layered hexagonal (held flat) ZnO with In on 4.17% of the cation sites and compensating vacancies on 2.08% of the cation sites, stress-free, one quasi-random Zn45In2O48 cell / r2SCAN+rVV10 / volume per cation site: 22.66 Å3 / axial ratio: 1.299
polar o-Hf$_{0.5}$Zr$_{0.5}$O$_2$ with 3.12% of the cations replaced by Ba and 1.56% of the O sites left vacant as compensation, zero stress, one Zr$_{16}$Hf$_{15}$BaO$_{63}$ special quasirandom structure (SQS) / r2SCAN+rVV10 / effective coordination number of Ba: 7.0 / d$_{mean}$(Ba), bond length: 2.595 Å / effective coordination number of Hf: 6.7 / d$_{mean}$(Hf), bond length: 2.129 Å / effective coordination number of Zr: 6.6 / d$_{mean}$(Zr), bond length: 2.143 Å
gas-phase reaction SnH2(NMe2)2 → SnH(NMe2)2 + H / ωB97M(2)//PBE0-D3(BJ) / ΔH$_{diss}$(298 K) of the bond: 296.5 kJ mol⁻¹
a-InGaZnO$_4$ model prepared by cooling at 3 K/ps, O atom (bonded to 2 Ga and 2 Zn; 2.98 Å from the defect) at interstitial H (charge -1; as H on metal; nearest metals Zn at 1.6 Å, Zn at 1.8 Å, Ga at 3.0 Å, Zn at 3.4 Å and Zn at 3.4 Å) / LAK on r2SCAN geometries (remark: such values missed their lab check; a learned potential made the glass; usually not the lowest form at this charge; includes a lasting rearrangement of the glass) / electric quadrupole coupling constant C_Q of the O-17 nucleus: 3.20 MHz